{"compound": "Ca3ZnIn4N4", "space_group": "I4mm", "method": "PET-OMAD-S (machine-learned potential)", "remark": "doubtful: the cell and its end members may not have kept one structure", "formation energy referenced to the P4/nmm phases of CaInN and ZnInN [meV atom⁻¹]": 57.80}
{"compound": "La3NiAlS7", "space_group": "P63", "system": "P-for-S substitution (site 3 of 3), sublattice concentration 1/28", "method": "GGA-PBEsol", "remark": "not the ground state", "M_tot per cell [μB]": 7, "highest spin moment of any atom [μB]": 1.126}
{"compound": "ZnCu3Sn3SiP8", "space_group": "C2", "method": "r²SCAN", "density of states N(E) averaged over approximately E_F ± 0.4 eV [states/eV per atom]": 0.420, "formation energy referenced to the C2 phases of Zn4Sn3SiP8 and Cu4Sn3SiP8 [meV atom⁻¹]": 13.46}
{"compound": "(100) Na2Fe2OSe2 surface", "space_group": "I4/mmm", "system": "10.0 Å thick layer", "method": "HSE12s", "work function [eV]": 3.6}
{"compound": "PtNi4Cu4", "space_group": "I4/mmm", "system": "(100) surface, 15.2 Å film", "method": "GGA-PBEsol", "work function [eV]": 4.6}
{"compound": "CdIrRhAl", "space_group": "F-43m", "method": "r²SCAN", "remark": "doubtful", "density of states N(E) averaged over approximately E_F ± 0.4 eV [states/eV per atom]": 0.339}
{"compound": "TiIrCoAl", "space_group": "P4mm", "system": "neutral Ir vacancy, 32-atom cell", "method": "HISS", "density of states N(E) averaged over approximately E_F ± 0.4 eV [states/eV per atom]": 0.252}
{"compound": "2H-WS2", "system": "Sn-for-S substitution, sublattice concentration 1/16", "method": "PBE0-1/3", "calculated E_gap (HOMO-LUMO) [eV]": 1.317}
{"compound": "Nb2Mn3Al", "space_group": "P63/mmc", "method": "GGA-PBEsol", "bulk modulus K [GPa]": 220}
{"compound": "ZrGe2O6", "system": "(10-11)-cut slab, ~12 Å thick, indexed on the ordered crystal's axes, outermost O replaced by Se", "method": "GGA-PBEsol", "calculated bandgap [eV]": 2.3}
{"compound": "Hf2TaIr", "space_group": "P4/mmm", "system": "(110) surface, 6.9 Å film", "method": "r2SCAN+rVV10", "surface energy γ [J/m2]": 2.5}
{"compound": "(001) Nb4Ru surface", "space_group": "C2/m", "system": "8.5 Å thick layer", "method": "HSE", "density of states N(E) averaged over approximately E_F ± 0.2 eV [states/eV per atom]": 0.697}
{"compound": "Ta5Si3", "space_group": "Fmmm", "system": "Pd substituting for Si (9-fold site), 1 in 12", "method": "r²SCAN", "substitution energy E_sub [eV]": 1.6}
{"compound": "Ca3ZnAl3Sn2", "space_group": "P31m", "system": "neutral Al vacancy, 27-atom cell, from the pure elements", "method": "r²SCAN", "remark": "doubtful: it includes the strain energy of another functional's geometry", "ΔE_f [eV]": 0.8}
{"compound": "(010) CsZnAs surface", "space_group": "C2/m", "system": "8.3 Å thick layer", "method": "HSE12s", "calculated bandgap [eV]": 1.4}
{"compound": "TaRhNi2", "space_group": "Amm2", "system": "neutral Rh vacancy, supercell of 32 atoms", "method": "GGA-PBEsol", "density of states N(E) averaged over approximately E_F ± 0.4 eV [states/eV per atom]": 0.504}
{"compound": "(001) Pd3AuCu surface", "space_group": "C2/c", "system": "6.7 Å thick layer", "method": "r²SCAN", "surface energy γ [J/m2]": 1.4}
{"compound": "Cs2NaTiF6", "space_group": "Fm-3m", "method": "r²SCAN", "net magnetization [μB/atom]": 0.1}
{"compound": "Zr2SnS2Se4", "space_group": "Cm", "method": "rev-vdW-DF2", "V/N [Å³ per atom]": 25}
{"compound": "(110) Ag9Cu surface", "space_group": "P4/mmm", "system": "6.1 Å thick layer", "method": "DFT-LDA", "density of states N(E) averaged over approximately E_F ± 0.2 eV [states/eV per atom]": 0.287}
{"compound": "(10-11) Ta4Mo surface", "space_group": "R-3m", "system": "11.5 Å thick layer", "method": "GGA-PBEsol", "surface energy γ [J/m2]": 3.1}
{"compound": "L12 TiIr3", "system": "Mo-for-Ir substitution, sublattice concentration 1/24", "method": "GGA-PBEsol", "density of states N(E) averaged over approximately E_F ± 0.4 eV [states/eV per atom]": 0.752}
{"compound": "FeCo2", "space_group": "P4/mmm", "system": "neutral Co vacancy (next to 8 Fe), supercell of 24 atoms", "method": "PBEsol+DMFT", "maximum dynamically screened moment of a d shell in the paramagnetic state [μB]": 2.451, "maximum equal-time d-shell moment [μB]": 2.715}
{"compound": "CaP4", "space_group": "P21/c", "system": "neutral P vacancy (3-fold site), supercell of 30 atoms", "method": "DFT-LDA", "M_tot per cell [μB]": 0.996, "highest spin moment of any atom [μB]": 0.463}